{"compound": "Nb3MoS7Se", "space_group": "R3m, no. 160", "system": "neutral missing niobium atom (VNb) (site 3 of 3), 36-atom cell", "method": "GFN1-xTB (tight binding)", "average DOS within approximately ±0.4 eV of the Fermi level [states/eV per atom]": 0.661}
{"compound": "intermetallic Hf3ZrZn2In5", "space_group": "Pm, no. 6", "method": "r²SCAN+SOC", "average DOS within approximately ±0.4 eV of the Fermi level [states/eV per atom]": 0.370, "alloy formation enthalpy from the P2/m parent compounds Zr4Zn2In5 and Hf4Zn2In5 [meV per atom]": 2.622}
{"compound": "In2CuMnS4 (indium copper manganese sulfide)", "space_group": "I-42m, no. 121", "system": "neutral missing indium atom (VIn), 32-atom cell", "method": "mBEEF", "average DOS within approximately ±0.4 eV of the Fermi level [states/eV per atom]": 0.177, "spin polarization around the Fermi energy [%]": -35.19, "net spin magnetic moment per cell [μB]": 19.52, "largest local spin magnetic moment μ_spin [μB]": 4.399}
{"compound": "Zr5C4N", "space_group": "C2/m, no. 12", "system": "carbon-site silicon (SiC) (site 2 of 2), 1 in 12", "method": "HISS", "average DOS within approximately ±0.4 eV of the Fermi level [states/eV per atom]": 0.129}
{"compound": "Nb10Ge7 (niobium germanide)", "space_group": "P-31m, no. 162", "system": "neutral missing niobium atom (VNb) (site 2 of 3), 34-atom cell", "method": "GGA-PBEsol", "average DOS within approximately ±0.4 eV of the Fermi level [states/eV per atom]": 0.553}
{"compound": "Y2Sn3Si (yttrium tin silicide)", "space_group": "C222_1, no. 20", "method": "HISS", "average DOS within approximately ±0.4 eV of the Fermi level [states/eV per atom]": 0.353}
{"compound": "Ti3AuC", "space_group": "Pm-3m", "system": "Hf substituting for Ti, 1 in 21", "method": "SOGGA", "average DOS within approximately ±0.4 eV of the Fermi level [states/eV per atom]": 0.688}
{"compound": "Y3Ag2Si4 (yttrium silver silicide)", "space_group": "C2/m, no. 12", "system": "neutral missing yttrium atom (VY) (site 1 of 2), 27-atom cell", "method": "HSE06 hybrid DFT", "average DOS within approximately ±0.4 eV of the Fermi level [states/eV per atom]": 0.284}
{"compound": "Ba2FeBiO6", "space_group": "I4/mmm", "method": "vdW-DF2", "remark": "not the ground state", "average DOS within approximately ±0.4 eV of the Fermi level [states/eV per atom]": 0.308, "spin polarization around the Fermi energy [%]": -80.96, "largest local spin magnetic moment μ_spin [μB]": 2.424}
{"compound": "Ga3Bi", "space_group": "P4mm", "system": "Si substituting for Ga (next to 4 Bi and 4 Ga), 1 in 24", "method": "HSE03", "average DOS within approximately ±0.4 eV of the Fermi level [states/eV per atom]": 0.416}
{"compound": "intermetallic PdAl3", "space_group": "P2_1/m, no. 11", "system": "aluminum-site silicon (SiAl) (3-fold site), 1 in 36", "method": "r2SCAN meta-GGA", "average DOS within approximately ±0.4 eV of the Fermi level [states/eV per atom]": 0.259}
{"compound": "PdNiGe (palladium nickel germanide)", "space_group": "P4/nmm, no. 129", "system": "nickel-site arsenic (AsNi), 1 in 8", "method": "HISS", "average DOS within approximately ±0.4 eV of the Fermi level [states/eV per atom]": 0.288}
{"compound": "intermetallic V5MnRu6", "space_group": "Cmmm, no. 65", "method": "GGA-PBEsol", "remark": "not the ground state", "average DOS within approximately ±0.4 eV of the Fermi level [states/eV per atom]": 1.188, "spin polarization around the Fermi energy [%]": 3.84, "Voigt–Reuss–Hill shear modulus [GPa]": 95.49, "Young's modulus (Voigt–Reuss–Hill average) [GPa]": 255.8, "largest local spin magnetic moment μ_spin [μB]": 3.346, "Poisson's ratio (Voigt–Reuss–Hill average)": 0.340}
{"compound": "Mn6Pt2PdNi", "space_group": "P4mm", "method": "GGA-PBEsol", "remark": "doubtful", "average DOS within approximately ±0.4 eV of the Fermi level [states/eV per atom]": 0.893, "spin polarization around the Fermi energy [%]": 1.47, "largest local spin magnetic moment μ_spin [μB]": 3.770}
{"compound": "K3Ta2PbO9 (potassium tantalum lead oxide)", "space_group": "P-3m1, no. 164", "system": "neutral tantalum self-interstitial (Ta_{i}), 30-atom cell", "method": "HSE06 hybrid DFT", "average DOS within approximately ±0.4 eV of the Fermi level [states/eV per atom]": 0.074}
{"compound": "intermetallic Ca2Au3Bi", "space_group": "P6/mmm, no. 191", "system": "calcium-site sodium (NaCa) (next to 12 Au and 2 Ca), 1 in 12", "method": "DFT-LDA", "remark": "doubtful", "average DOS within approximately ±0.4 eV of the Fermi level [states/eV per atom]": 0.366}